With r2SCAN ΔSCF, we obtain for Sn on Hf's site next to interstitial Li in monoclinic HfO2 (P21/c) (charge -1, atom: O with 1 Li at 1.93 Å and 3 Hf at 2.14 to 2.25 Å, 1.9 Å from the defect) (remark: such values missed their lab check) a core-level O 1s binding-energy shift (relative to the same site in the perfect crystal) of -0.74 eV, a core-level O 1s binding-energy shift (relative to the mean over O's sites in the perfect crystal) of -0.50 eV, an initial-state part of the O 1s shift (relative to the same site in the perfect crystal) of -0.61 eV and a final-state (screening) part of the O 1s shift (relative to the same site in the perfect crystal) of -0.13 eV. With PBEsol ΔSCF on r2SCAN+rVV10 geometries, we obtain for a surface O atom (bonded to 3 La, and to W of the adsorbate; 0.7 Å below the adsorbate-free surface's top heavy atom) beside the adsorbed product of the step O-H* + WF6 → O-WF5* + HF on hydroxylated hexagonal La₂O₃(0001) with a surface OH concentration of 10.0 × 10¹⁴ cm⁻² (at a coverage of 0.83/nm²) (remark: its lab check passed, but had no case like this; one of several forms of this termination; the surface is metastable, as it has a lower form; the substrate's O line converged slowly; the product may have lower forms; a little less sure, as it converged slowly) a core-level O 1s binding-energy shift (relative to the substrate's own line) of 1.72 eV. Calculations on an O atom (neighbours Ga at 1.85 Å (which has 4 O), Ga at 1.92 Å (4 O), Zn at 1.96 Å (4 O); 2.76 Å from the defect) at an O vacancy (charge 0; the missing O was bonded to 2 Ga and 1 Zn; nearest metals Zn at 1.5 Å, Ga at 1.9 Å, Ga at 2.4 Å, Zn at 3.2 Å and Zn at 3.4 Å) in gallium zinc oxide (amorphous, 1 Ga per 2 Zn) with r2SCAN ΔSCF (remark: not checked against measurements; a learned potential made the glass) yield a core-level O 1s binding-energy shift (relative to its element's mean in the defect-free film) of 0.46 eV. Calculations on an O atom (bonded to O, and to O of the surface) of intact adsorbed O3 on bare monoclinic ZrO2(-111) (coverage 0.75 per nm²) with PBEsol ΔSCF on r2SCAN+rVV10 geometries (remark: not checked against measurements; less sure, as electrons probably drifted into a level that the hole pulls down) yield a core-level O 1s binding-energy shift (relative to O bonded to O in gaseous O3) of -1.85 eV. Calculations on a Mo_In-Oᵢ pair in c-In₂O₃ (charge +3, on the In site with 6 O at 2.13 to 2.23 Å, atom: O with 1 O at 1.46 Å, 1 Mo at 2.01 Å and 1 In at 2.23 Å, part of the defect) with HSE06 ΔSCF on r2SCAN geometries (remark: such values missed their lab check) yield a core-level O 1s binding-energy shift (relative to the perfect crystal) of 4.07 eV. With PBEsol ΔSCF on HSE06+D3(BJ) geometries, we obtain for an O atom (bonded to 3 Hf at 2.03 to 2.24 Å; 2.1 Å from the defect's centre; 1.3 Å into the amorphous HfO2 from the interface) at an O vacancy (charge 0; 1.5 Å into the amorphous HfO2 from the interface) in a stack of a-HfO₂/1L-WSe₂ heterostructure (remark: atoms' shifts narrowly missed their lab check; one small model of the interface) a core-level O 1s binding-energy shift (relative to the mean line inside the amorphous HfO2 without the defect) of -0.60 eV, an initial-state part of the O 1s shift (relative to the mean line inside the amorphous HfO2 without the defect) of -0.22 eV and a final-state (screening) part of the O 1s shift (relative to the mean line inside the amorphous HfO2 without the defect) of -0.38 eV. Calculations on an O atom (neighbours Zn at 1.93 Å (which has 4 O), Zn at 2.01 Å (5 O), Zn at 2.10 Å (4 O), In at 2.14 Å (5 O); 2.03 Å from the defect) at an O vacancy (charge +2; the missing O was bonded to 2 In and 2 Zn; nearest metals In at 2.4 Å, In at 2.4 Å, Zn at 2.5 Å, Zn at 2.5 Å and Zn at 2.8 Å) in indium zinc oxide (amorphous, 1 In per 2 Zn) with HSE06 ΔSCF on r2SCAN geometries (remark: not checked against measurements; a learned potential made the glass; includes a lasting rearrangement of the glass; without the cell's charged background, about 0.2 eV higher per unit of positive charge) yield a core-level O 1s binding-energy shift (relative to its element's mean in the defect-free film) of 0.59 eV. Calculations on an O atom (of a hydroxyl; neighbours Ga at 1.94 Å (which has 6 O), In at 2.09 Å (4 O); H at 1.002 Å; 1.0 Å from the defect) at interstitial H (charge -1; as a hydroxyl; nearest metals Ga at 2.3 Å, In at 2.6 Å, In at 2.7 Å, Ga at 2.7 Å and Ga at 2.7 Å) in indium gallium oxide (amorphous, 1 In per 1 Ga) with LAK ΔSCF on r2SCAN geometries (remark: a learned potential made the glass; metals trap two of the electrons, and in HSE06 such forms are almost never as stable as charge +1; includes a lasting rearrangement of the glass; without the cell's charged background, about 0.2 eV higher per unit of positive charge) yield a core-level O 1s binding-energy shift (relative to its element's mean in the defect-free film) of 0.43 eV. Calculations on an Al_Ga-Ti_Ga pair in monoclinic Ga₂O₃ (charge +1, on the Ga site with 6 O at 1.94 to 2.07 Å, atom: O with 1 Ga at 1.88 Å, 1 Ti at 1.89 Å and 1 Al at 1.96 Å, 1.9 Å from the defect) with HSE06 ΔSCF on r2SCAN geometries (remark: such values missed their lab check) yield a core-level O 1s binding-energy shift (relative to the same site in the perfect crystal) of 0.78 eV and a core-level O 1s binding-energy shift (relative to the mean over O's sites in the perfect crystal) of 0.55 eV. With PBEsol ΔSCF on HSE06 geometries, we obtain for an O atom (bonded to 2 Si at 1.62 to 1.66 Å with an angle of 130°; 3.3 Å from the defect's centre; 0.8 Å into the amorphous SiO2 from the interface) at a Si dangling bond (backed by three Si) (charge 0; spin moment 1 μB; 0.9 Å into the Si from the interface) in a stack of SiO₂/Si(001) (biaxial strain: 1.5%, compressive) (remark: atoms' shifts narrowly missed their lab check; one small model of the interface; the mean of any spin-split line) a core-level O 1s binding-energy shift (relative to the mean line inside the amorphous SiO2 without the defect) of -1.15 eV. Calculations on a F_O-Va_O pair in alpha-quartz GeO₂ (P3₁21) (charge +1, atom: O with 3 Ge at 1.85 to 2.04 Å, 2.0 Å from the defect) with PBEsol ΔSCF on r2SCAN geometries (remark: such values missed their lab check) yield a core-level O 1s binding-energy shift (relative to the perfect crystal) of 1.71 eV. Calculations on an O atom (neighbours Ga at 1.89 Å (which has 4 O), Ga at 1.89 Å (4 O), In at 2.27 Å (5 O), In at 2.28 Å (6 O); 2.49 Å from the defect) at an O vacancy (charge +2; the missing O was bonded to 3 In and 1 Ga; nearest metals Ga at 2.3 Å, In at 2.6 Å, In at 2.6 Å, In at 2.6 Å and Zn at 2.7 Å) in a-In–Ga–Zn–O with cation ratio In:Ga:Zn = 4:1:1 with HSE06 ΔSCF on r2SCAN geometries (remark: not checked against measurements; a learned potential made the glass; without the cell's charged background, about 0.2 eV higher per unit of positive charge) yield a core-level O 1s binding-energy shift (relative to its element's mean in the defect-free film) of 1.10 eV. Calculations on an O atom (of a hydroxyl; neighbours In at 2.17 Å (which has 6 O), In at 2.23 Å (6 O); H at 0.986 Å; 0.99 Å from the defect) at interstitial H (charge -1; as a hydroxyl; nearest metals Zn at 2.5 Å, In at 2.6 Å, In at 2.6 Å, Zn at 2.7 Å and In at 2.9 Å) in indium zinc oxide (amorphous, 2 In per 1 Zn) with HSE06 ΔSCF on r2SCAN geometries (remark: a learned potential made the glass; it may ionize in a larger cell; metals trap two of the electrons, and in HSE06 such forms are almost never as stable as charge +1; includes a lasting rearrangement of the glass; without the cell's charged background, about 0.2 eV higher per unit of positive charge) yield a core-level O 1s binding-energy shift (relative to its element's mean in the defect-free film) of 1.16 eV. With r2SCAN ΔSCF, we obtain for an O atom (neighbours In at 2.09 Å (which has 4 O), In at 2.11 Å (6 O), In at 2.14 Å (5 O); 2.74 Å from the defect) at interstitial H (charge -1; as H on metal; nearest metals In at 1.7 Å, In at 2.0 Å, In at 3.1 Å, In at 3.5 Å and Ga at 3.7 Å) in a-In–Ga–Zn–O with cation ratio In:Ga:Zn = 10:1:1 (remark: not checked against measurements; a learned potential made the glass; usually not the lowest form at this charge; without the cell's charged background, about 0.2 eV higher per unit of positive charge) a core-level O 1s binding-energy shift (relative to its element's mean in the defect-free film) of -0.36 eV. Calculations on the O atom (of those within 4 Å) whose 1s level changes most at interstitial H (charge -1) in indium gallium oxide (amorphous, 1 In per 5 Ga) with r2SCAN ΔSCF (remark: not checked against measurements; a learned potential made the glass; without the cell's charged background, about 0.2 eV higher per unit of positive charge; some sites include a lasting rearrangement of the glass; most sites probably have a lower form) yield a core-level O 1s binding-energy shift (relative to its element's mean in the defect-free film, mean over 32 sites) of -0.31 eV, a core-level O 1s binding-energy shift (relative to its element's mean in the defect-free film, lowest of 32 sites) of -1.20 eV, a core-level O 1s binding-energy shift (relative to its element's mean in the defect-free film, highest of 32 sites) of 0.54 eV, a core-level O 1s binding-energy shift (relative to its element's mean in the defect-free film, mean over the 14 sites where it's bonded to 3 Ga) of -0.16 eV, a core-level O 1s binding-energy shift (relative to its element's mean in the defect-free film, mean over the 3 sites where it's bonded to 2 In and 1 Ga) of -0.50 eV and a core-level O 1s binding-energy shift (relative to its element's mean in the defect-free film, mean over the 8 sites where it's bonded to 1 In and 2 Ga) of -0.43 eV. With PBEsol ΔSCF on HSE06 geometries, we obtain for an O atom (bonded to 1 Si at 1.66 Å, 1 Ga at 1.89 Å and 1 Zn at 1.99 Å; bonded to the added Si; 4.6 Å into the amorphous InGaZnO4 from the interface) at Si on Ga's site with added H (charge +2; 2.6 Å into the amorphous InGaZnO4 from the interface) in a stack of bilayer of a-HfO₂ on top of a-InGaZnO₄ (remark: atoms' shifts narrowly missed their lab check; one small model of the interface; includes a wider rearrangement of the stack) a core-level O 1s binding-energy shift (relative to the mean line inside the amorphous InGaZnO4 without the defect) of 1.55 eV, an initial-state part of the O 1s shift (relative to the mean line inside the amorphous InGaZnO4 without the defect) of 0.89 eV and a final-state (screening) part of the O 1s shift (relative to the mean line inside the amorphous InGaZnO4 without the defect) of 0.66 eV.